Simulation summary

cubic LiMgPdSn (F-43m)
functional: MACE-MPA-0 (machine-learned potential)
lowest zone-center optical phonon frequency (negative if imaginary): 120.9 1/cm

PtCuGa (F-43m), on the lattice of PtCuNi
functional: MACE-MPA-0 (machine-learned potential)
lowest zone-center optical phonon frequency (negative if imaginary): 137.6 1/cm